According to DFT-r2SCAN, the C–H complex (C_Si–Hᵢ) in zinc-blende Si₀.₅Ge₀.₅ (ordered alloy structure) (remark: C_Si–H_i can rearrange into a lower defect; C_Si(0) can rearrange into a lower defect) has a binding energy (energy cost of separating the pair) for C_Si⁰ + Hᵢ⁰ ⇌ (C_Si-Hᵢ)⁰ of 1.46 eV.
At the r²SCAN+rVV10 with HSE06 band edges level, Pb on Bi's site in La4Bi2S9 (space group Pnma) (site 4c at 0.43 0.25 0.44) (remark: further charges may be stable) shows a (+1/-1) defect level above the top of the valence band of 0.27 eV and a (+1/-1) defect level below the bottom of the conduction band of 1.44 eV.
At the DFT-r2SCAN level, the (100) surface of L10 MnGa (space group P4/mmm) (ending in half a plane of Ga over Mn) shows an outward relaxation of surface Ga atoms relative to the slab center of -0.01 Å.
According to DFT-r2SCAN, vacancy-mediated K self-diffusion in rock-salt potassium bromide (charge state -1) has a single-hop diffusion barrier at the shortest hop distance of 4.67 Å of 0.64 eV.